DFT results

Cs3KF4 (space group Pm-3m); DFT-r2SCAN; E_f -2.83 eV atom⁻¹
Mo4MgB4 (space group Pmmn); r2SCAN+rVV10; V/N 11.3 Å^3/atom
WCoP (space group Pnma); DFT-r2SCAN; calculated band gap E_g 0.00 eV
rock-salt BaSe (space group Fm-3m); r2SCAN+rVV10; density 4.98 g/cm³; energy relative to competing phases -340 meV/atom; cohesive energy (E_coh) 4.86 eV atom⁻¹ [experiment: density 5.02 g/cm³ (cubic, 298 K), cohesive energy 191 kcal/mol, or 4.14 eV per atom (298 K)]